Computed values

When tetragonal CoNiAgAl3 (space group I4/mmm) is calculated with DFT (PBEsol), the ΔHf is -0.44 eV atom⁻¹.

We ran r2SCAN meta-GGA on triclinic Zn4In4GaGe3 (space group P1) and found that its ΔHf is 0.14 eV atom⁻¹.

When NaYSSe (space group R3m) is calculated with DFT (PBEsol), the ΔHf is -1.81 eV atom⁻¹.

We ran MACE-MPA-0 (machine-learned potential) on monoclinic In5Sn6 (space group C2/m) (remark: doubtful: it relaxed to a cell whose proportions differ from the given one's by over 8%) and found that its ΔHf is 0.05 eV atom⁻¹.

We ran r2SCAN meta-GGA on CaRuO3 (space group Cmcm) and found that its ΔHf is -2.05 eV atom⁻¹.

We ran DFT (PBEsol) on Sc2Sb (space group P4/nmm) and found that its ΔHf is -0.84 eV atom⁻¹.

When trigonal Ba3La6Co2Cu (space group P-31m) is calculated with AM05 (remark: doubtful: it includes the strain energy of another functional's geometry), the ΔHf is 0.01 eV atom⁻¹.

When orthorhombic ordered Cd0.8Hg0.2S (space group Imm2) is calculated with DFT-LDA (remark: doubtful: it includes the strain energy of another functional's geometry), the ΔHf is -0.57 eV atom⁻¹.

When tetragonal HfTaC2 (space group P4/nmm) is calculated with r2SCAN+SOC (remark: doubtful: it includes the strain energy of another functional's geometry), the ΔHf is -0.95 eV atom⁻¹.

When Ca2ZrPt3Ge4 (space group P-4m2) is calculated with DFT (PBEsol), the ΔHf is -0.80 eV atom⁻¹.

When tetragonal Ta2Mo (space group P4/nmm) is calculated with OFR2 (remark: doubtful: it includes the strain energy of another functional's geometry), the ΔHf is -0.07 eV atom⁻¹.

We ran DFT (PBEsol) on triclinic Pd8CdGa3 (space group P1) and found that its ΔHf is -0.54 eV atom⁻¹.